First-principles data

We ran DFT (PBEsol) on a neutral S-on-Hg antisite in HgIn2S4 in Fd-3m (28-atom cell) (remark: doubtful) and found that its calculated widest gap near the Fermi level is 0.480 eV. In the lab, undoped HgIn2S4 (spinel, Fd-3m) shows a band gap of 2.0 eV (300 K, direct, optical).

We ran RS-DDH on Ga7Te10 in R32 and found that its calculated widest gap near the Fermi level is 1.507 eV and its calculated gap between filled and empty levels is 1.507 eV.

When a neutral selenium monovacancy (V_Se) (site 5 of 7) in Hf3Sn2S3Se7 in P3m1 (45 atoms/cell) is calculated with HSE06+D3(BJ), the calculated widest gap near the Fermi level is 1.041 eV and the calculated gap between filled and empty levels is 1.041 eV.

When a neutral silicon-on-titanium antisite defect (Si_Ti) in Fe4TiSi3 in P4/mmm (32 atoms/cell) is calculated with B1WC, the calculated widest gap near the Fermi level is 0.771 eV and the calculated gap between filled and empty levels is 0.771 eV.

When a bismuth atom occupying a calcium lattice site (Bi_Ca) in tilasite (CaMgAsO4F) (1 in every 4 substituted) is calculated with HSE06 hybrid DFT, the calculated widest gap near the Fermi level is 3.736 eV, the calculated gap between filled and empty levels is 2.024 eV, the net spin moment of the cell is 1 μB and the largest spin moment on one atom is 0.278 μB.

When a lead atom occupying a tin lattice site (Pb_Sn) in Ba3MnSn2O9 in P-3m1 (1 in every 4 substituted) is calculated with DFT (PBEsol), the calculated widest gap near the Fermi level is 0.511 eV and the calculated gap between filled and empty levels is 0.511 eV.

When a tellurium atom occupying an arsenic lattice site (Te_As) (site 4 of 4) in BiAs2S4 in P1 (1 in every 8 substituted) is calculated with DD-r²SCANH (remark: doubtful), the calculated widest gap near the Fermi level is 0.957 eV.

When an arsenic atom occupying a tellurium lattice site (As_Te) (next to 4 Cd) in ordered Cd0.75Hg0.25Te in Amm2 (1 in every 16 substituted) is calculated with HSE06 hybrid DFT (remark: doubtful: the run may have ended in a false, metastable or unconverged electronic or spin state), the calculated widest gap near the Fermi level is 0.919 eV and the calculated gap between filled and empty levels is 0.000 eV. In experiments on Cd0.75Hg0.25Te (alloy, F-43m), the optical gap is 1.15 eV (film, electrodeposited as x = 0.72, annealed at 300 C with Hg loss, optical absorption).

We ran r2SCAN meta-GGA on a potassium atom occupying a cesium lattice site (K_Cs) (next to 6 Br) in Cs5AgBr4 in I4/mmm (10% K substitution) and found that its calculated widest gap near the Fermi level is 1.775 eV and its calculated gap between filled and empty levels is 1.775 eV.

When a neutral tin monovacancy (V_Sn) in ordered AgSn0.5Si0.5Te2 in Fmm2 (32 atoms/cell) is calculated with PBEsol+D3, the calculated widest gap near the Fermi level is 0.457 eV and the calculated gap between filled and empty levels is 0.000 eV.

We ran r2SCAN meta-GGA on a chlorine atom occupying a selenium lattice site (Cl_Se) (site 2 of 2) in ordered ZnS0.25Se0.25Te0.5 in R3m (1 in every 6 substituted) and found that its calculated widest gap near the Fermi level is 0.734 eV and its calculated gap between filled and empty levels is 0.000 eV.

We ran DD-r²SCANH on a nitrogen atom occupying an oxygen lattice site (N_O) (site 4 of 5) in Na2H4NiSe2O10 in P-1 (1 in every 20 substituted) and found that its calculated widest gap near the Fermi level is 4.969 eV, its calculated gap between filled and empty levels is 4.969 eV, its net spin moment of the cell is 5 μB and its largest spin moment on one atom is 1.824 μB.

We ran r2SCAN meta-GGA on a neutral aluminum monovacancy (V_Al) (next to 1 As and 3 P) in ordered AlP0.75As0.125Sb0.125 in Amm2 (32 atoms/cell) and found that its calculated widest gap near the Fermi level is 1.176 eV and its calculated gap between filled and empty levels is 0.000 eV.

When a neutral Al vacancy (next to 2 As and 2 Sb) in Ga5Al3As2Sb6 in Pm (32-atom cell) is calculated with HSE06 hybrid DFT, the calculated widest gap near the Fermi level is 0.216 eV and the calculated gap between filled and empty levels is 0.000 eV.

When a bismuth atom occupying a zirconium lattice site (Bi_Zr) in ZrS (zirconium monosulfide) in I41md (1 in every 18 substituted) is calculated with HSE06 hybrid DFT, the calculated widest gap near the Fermi level is 0.254 eV and the calculated gap between filled and empty levels is 0.000 eV. Experimentally, undoped ZrS (NaCl type, Fm-3m) has a band gap of 0 eV (a metal, no gap).

When Zn6SSe2Te3 in P3m1 is calculated with HSE06 hybrid DFT, the calculated widest gap near the Fermi level is 1.417 eV and the calculated gap between filled and empty levels is 1.417 eV.

When a phosphorus atom occupying an oxygen lattice site (P_O) (6-fold site) in A-type yttrium(III) oxide in P-3m1 (1 in every 27 substituted) is calculated with DD-PBE0, the calculated widest gap near the Fermi level is 2.666 eV, the calculated gap between filled and empty levels is 1.940 eV, the net spin moment of the cell is 1 μB and the largest spin moment on one atom is 0.576 μB. In experiments on undoped Y2O3 (Ia-3), the band gap is 5.6 eV (approximate value).

We ran DFT-LDA on ordered In0.125Ga0.875Te0.125Se0.875 in P3m1 and found that its calculated widest gap near the Fermi level is 0.373 eV and its calculated gap between filled and empty levels is 0.373 eV.

When Cs4H3Br in Pmmm is calculated with HSE12, the calculated widest gap near the Fermi level is 3.836 eV and the calculated gap between filled and empty levels is 3.836 eV.

When a neutral selenium monovacancy (V_Se) (site 1 of 3) in a sheet of ordered ZrSe1.5Te0.5 (36 atoms/cell) is calculated with DFT (PBEsol), the calculated widest gap near the Fermi level is 0.257 eV and the calculated gap between filled and empty levels is 0.000 eV.

When a neutral aluminum-on-indium antisite defect (Al_In) in In2Ga4AlSb7 in Imm2 (28 atoms/cell) is calculated with HSE12s, the calculated widest gap near the Fermi level is 0.809 eV and the calculated gap between filled and empty levels is 0.809 eV.

We ran HSEsol on ordered Cd0.75Zn0.25S0.75Te0.25 in P3m1 (remark: doubtful) and found that its calculated widest gap near the Fermi level is 0.486 eV.

We ran HISS on Bi4Ta2O11 in P-1 and found that its calculated widest gap near the Fermi level is 4.660 eV and its calculated gap between filled and empty levels is 4.660 eV.

When VOF in P41212 is calculated with revPBE0, the calculated widest gap near the Fermi level is 3.314 eV, the calculated gap between filled and empty levels is 3.314 eV and the largest spin moment on one atom is 1.643 μB.